DFT results

Cr₅Pt₃ (Cmmm), substitutional Au on the Pt site (AuPt) (next to 8 Cr and 4 Pt), 1 in 12 | BEEF-vdW (remark: doubtful: it includes the strain energy of another functional's geometry) | substitution energy 1.4 eV
HfSn₃S₅Se₃ (Cm), substitutional Br on the Se site (BrSe) (site 2 of 3), 1 in 6 | PET-OMat-S (machine-learned potential) | substitution energy -0.6 eV
W₂N (P6₃/mmc), substitutional O on the N site (ON), 1 in 8 | HSE | substitution energy -0.4 eV
Ca₂Pd₆Sb₃ (P31m), substitutional In on the Sb site (InSb), 1 in 9 | PET-OMAD-S (machine-learned potential) | substitution energy 0.6 eV
Mo₄NiCuAl₁₀ (Pmmm), substitutional Sn on the Al site (SnAl) (next to 6 Al, 2 Cu and 4 Mo), 1 in 20 | SevenNet-0 (machine-learned potential) | substitution energy 0.7 eV
La₂Au₃ZnGa₄ (P4̄m2), substitutional In on the Ga site (InGa) (site 1 of 3), 1 in 16 | HSE | substitution energy 0.3 eV
Ca2SnO4 (Pbam), Mn substituting for Sn, 1 in 8 | r2SCAN+rVV10 | substitution energy 0.0 eV
LaCuOTe (P4/nmm), substitutional Cl on the Te site (ClTe), 1 in 8 | GGA-PBEsol | substitution energy -0.2 eV
TiSn3SSe7 (P3m1), Fe substituting for Ti, 1 in 4 | r2SCAN+rVV10 | substitution energy 3.5 eV
SnTe₂ (P6₃mc), substitutional Al on the Sn site (AlSn), 1 in 8 | HSE06+D3(BJ) | substitution energy -0.5 eV
AgCrTiS₄ (P2/m), substitutional Cd on the Cr site (CdCr), 1 in 4 | PET-OMat-S (machine-learned potential) | substitution energy 2.1 eV
alpha-Ti₃C₂Si, substitutional Cr on the Ti site (CrTi) (3-fold site), 1 in 24 | r²SCAN | substitution energy 2.0 eV
HfTaMn₂ (P4/mmm), substitutional Sc on the Hf site (ScHf), 1 in 8 | r²SCAN | substitution energy 0.7 eV
HfS₃ (P2₁/m), substitutional Ge on the S site (GeS) (site 3 of 3), 1 in 24 | GGA-PBEsol (remark: doubtful: it includes the strain energy of another functional's geometry) | substitution energy 4.3 eV
Ta₅Te₂, substitutional Nb on the Ta site (NbTa) (next to 13 Ta and 1 Te) in a sheet, 1 in 20 | HSE | substitution energy 0.0 eV
tetragonal BaWO₄, substitutional Ni on the W site (NiW), 1 in 8 | r2SCAN+rVV10 | substitution energy 11.0 eV